DFT results

Compound & Symmetry & Case & Functional & net magnetic moment μ [μ_B/atom] & experiment \\
\hline
Pb$_{2}$MnZnO$_{2}$SeS & #156 & - & r2SCAN & 0.62 & - \\
MnTe2 & P63mc & - & HSE06 & 1.06 & - \\
Fe$_{5}$Pt$_{4}$ & #139 & magnetic ordering: ferromagnetic & r2SCAN & 1.91 & - \\
Hf$_{5}$Os$_{4}$Co & #123 & biaxially strained by -3% in the (001) plane & AM05 & 0.09 & - \\
monoclinic VPtSe3Te & Cm & - & MS-PBEl & 0.17 & - \\
YCr2Si2 & I4/mmm & +2% biaxial strain in the (001) plane & r2SCAN & 0.00 & - \\
Fe2TiO4 & Fd-3m & - & optB88-vdW & 1.14 & saturation moment per atom = 0.029 μB (ulvöspinel, in a saturating field, approximate; weak net moment of a nominal antiferromagnet) \\
WV$_{3}$S$_{4}$Te$_{4}$ & #187 & - & rev-vdW-DF2 & 0.20 & - \\
HfTiVTe$_{6}$ & #156 & - & vdW-DF-C09 & 0.14 & - \\
CrVHfN$_{3}$ & #156 & - & PBEsol+SOC & 0.38 & - \\
Co$_{4}$Al$_{3}$Ge & #123 & at 10 gigapascals & r2SCAN & 0.20 & - \\
Ag$_{2}$ReCl$_{6}$ (silver hexachlororhenate) & #225 & - & SCAN & 0.33 & - \\